With r2SCAN+rVV10, we obtain for amorphous Si73C27 at 2.223 g/cm³ (remark: a learned potential made the glass) a harmonic specific heat at 100 K of 0.250 J/g·K, a harmonic specific heat at 150 K of 0.429 J/g·K, a harmonic specific heat at 200 K of 0.571 J/g·K, a harmonic specific heat at 250 K of 0.677 J/g·K, a harmonic specific heat at room temperature of 0.756 J/g·K and a harmonic specific heat at 400 K of 0.859 J/g·K.
Calculations on amorphous Hf18.8La14.5Al2.9O63.8 with r2SCAN with HSE06's shift (remark: a learned potential made the glass) yield a calculated Tauc optical gap of 5.455 eV and an index of refraction at 633 nm of 2.035.
With HSE06, we obtain for amorphous Si87Ti8Ta5 oxynitride with 6% N (remark: a learned potential made the glass) a calculated electronic gap counting tail states of 3.527 eV.
Calculations on amorphous Si22.8P6.5Al1.6Ge1.6O67.5 with r²SCAN (remark: a learned potential made the glass) yield a dielectric constant κ (static) of 4.234.
Calculations on amorphous Ta18.7Pb9.7Ti2.7Ge2.3O66.6 with r2SCAN+rVV10 (remark: a learned potential made the glass; this method failed its lab check; its conductivities tend to be low) yield a κAF at 100 K of 0.293 W/(m·K), a κAF at 150 K of 0.389 W/(m·K), a κAF at 200 K of 0.460 W/(m·K), a κAF at 250 K of 0.512 W/(m·K), a κAF at 400 K of 0.601 W/(m·K) and a κAF at 500 K of 0.630 W/(m·K).
With HSE06, we obtain for rhenium substituting for silicon in amorphous Si2N2O (remark: this method failed its lab check in oxides; a learned potential made the glass) a standard deviation of the thermodynamic transition level ε(+2/+1) with respect to the VBM, over sites of 0.32 eV, a standard deviation of the thermodynamic transition level ε(+1/0) with respect to the VBM, over sites of 0.57 eV and a standard deviation of the thermodynamic transition level ε(0/-1) with respect to the VBM, over sites of 0.57 eV.
With r²SCAN, we obtain for amorphous Nb20.1Hf9.9O70 (remark: a learned potential made the glass) a dielectric constant κ (static) of 20.430.
Calculations on amorphous Sn18.5In17.8O63.7 with r2SCAN+rVV10 (remark: a learned potential made the glass; this method failed its lab check; its conductivities tend to be low) yield a κAF at 600 K of 0.905 W/(m·K).